LaYS₂I₂ (P2/c) was studied in r2SCAN+rVV10, where its formation energy equals -2.10 eV per atom.
Pt₂SeBr₂ (C2/c) was studied in r2SCAN+rVV10, where its formation energy equals -0.31 eV per atom.
Within r2SCANh, lutetium orthotantalate (P2₁) is found to have a formation energy of -3.49 eV per atom.
Within r2SCAN meta-GGA, skutterudite LaOs₄P₁₂ is found to have a formation energy of -0.71 eV per atom.
Tl₂CdI₂Cl₂ (I4/mmm) was studied in r2SCAN meta-GGA, where its formation energy equals -1.02 eV per atom.
Within HSE06 hybrid DFT, LiYTeS (R3m) is found to have a formation energy of -1.75 eV per atom.
Within r2SCAN+rVV10, KRh₂Te₂ (I4/mmm) is found to have a formation energy of -0.51 eV per atom.
Within DFT (PBE), Rb₂UO₂Cl₄ (C2/m) is found to have a formation energy of -2.28 eV per atom.